| formula | space group | functional | remark | ΔEf [eV per atom] |
|---|---|---|---|---|
| orthorhombic Ca1 Co2 O4 | Cmcm | DFT (LDA) | - | -1.9 |
| PtPb3Se3Te | P4/mmm | DFT-PBEsol | - | -0.2 |
| trigonal ordered MgS0.5Se0.5 | P3m1 | PET-MAD-S 1.6 (machine-learned potential) | - | -1.6 |
| Pr3Fe6Zn2 | Im-3m | DFT-PBE | - | 0.0 |
| CuAg2AuSn2 | P-3m1 | DFT (LDA) | doubtful: it includes the strain energy of another functional's geometry | 0.1 |
| monoclinic As2 In4 N1 P1 | Pm | DFT-PBE | - | 0.0 |
| hexagonal Co2 K3 Nb3 O12 | P-62m | PBE+U | - | -2.4 |
| Ta4TeSe7 | P3m1 | DFT-PBEsol | doubtful: it includes the strain energy of another functional's geometry | -0.7 |